Simulation summary

Mg2AgInSe4 [I-42m]
functional: HSE06
remark: without LO-TO splitting
top optical phonon: 277 cm⁻¹

As₃Se₂ [R3̄m]
functional: r2SCAN
remark: doubtful: it relaxed to a cell whose proportions differ from the given one's by over 8%
density of states within about 0.2 eV of the Fermi level: 0.420 states/eV per atom

β-NaS, +3% biaxial strain in the (0001) plane, other dimensions held
functional: PBE0@PBE
theoretical smallest direct gap: 3.148 eV

Zr₂Se [P6₃/mmc], +1.5% biaxial strain in the (11-20) plane, other dimensions held
functional: PBEsol
remark: without LO-TO splitting
top optical phonon: 230 cm⁻¹

CaLa2Cd3 [P4/mmm]
functional: SevenNet-0 (machine-learned potential)
remark: without LO-TO splitting
top optical phonon: 129 cm⁻¹

TiSi₄C₅ [I4̄], +2.4% biaxial strain in the (001) plane
functional: PBEsol
theoretical smallest direct gap: 2.038 eV

CoNi₂Ga [P4/mmm], -1% uniaxial strain along [001]
functional: PBEsol+SOC
net moment: 0.5 μB per atom

YCuAs [P63/mmc]
functional: PBEsol
density of states within about 0.2 eV of the Fermi level: 0.571 states/eV per atom
Drude plasma energy (mean over directions): 3.988 eV
Drude plasma energy (in the basal plane): 4.161 eV
Drude plasma energy (along c): 3.617 eV
resistivity times mean free path, ρλ (mean over directions): 13.99 10⁻¹⁶ Ω m²
resistivity times mean free path, ρλ (in the basal plane): 13.21 10⁻¹⁶ Ω m²

CoV [Pm3̄m]
functional: PBEsol
net moment: 0.9 μB per atom

Zr₂N₂Se [P6₃/mmc], +1% biaxial strain in the (0001) plane
functional: r2SCAN
lowest optical phonon at the zone centre (negative if imaginary): 71.16 cm⁻¹

LuScTa₂O₈ [C2]
functional: PBEsol
transverse speed of sound in a polycrystal: 2.884 km/s
elastic Debye temperature: 428.5 K

Zr2TaC2 [C2/c]
functional: MACE-MPA-0 (machine-learned potential)
shear modulus (Hill average): 110.9 GPa
Young's modulus (Hill average): 277.6 GPa
Poisson's ratio (Hill average): 0.252
longitudinal speed of sound in a polycrystal: 6.170 km/s
transverse speed of sound in a polycrystal: 3.554 km/s
elastic Debye temperature: 480.1 K

Sr2MgAlIn2 [Cm], +0.75% uniaxial strain along [010]
functional: PBEsol+D3(BJ)
density of states within about 0.2 eV of the Fermi level: 0.436 states/eV per atom

ordered Ga₀.₇₅Al₀.₂₅Sb [Pmm2]
functional: HSE06
remark: doubtful: it includes the strain energy of another functional's geometry
energy of formation: -0.3 eV per atom

CsAcSeS [P2/m]
functional: PET-OMat-S (machine-learned potential)
volume: 38 Å³ per atom

Co₅Al [Amm2]
functional: HSE06
remark: doubtful: it relaxed to a cell whose proportions differ from the given one's by over 8%
density of states within about 0.4 eV of the Fermi level: 0.315 states/eV per atom
spin polarisation near the Fermi level: -25.43 %
largest spin moment on one atom: 2.128 μB